| crystal | space group | case | method | remark | result |
|---|---|---|---|---|---|
| Mg3ZnV2O8 | R-3m | - | MACE-MPA-0 (machine-learned potential) | - | transverse speed of sound in a polycrystal 4.051 km/s; elastic Debye temperature 608.6 K |
| Rb4Cl3Br | I4/mmm | tellurium-for-chlorine substitution (Te_Cl) (site 1 of 2), 1 in 15 | MS1 | doubtful: differences from other cells or methods may come from unequal k-meshes, smearings or other settings | largest spin moment on one atom 0.445 μB |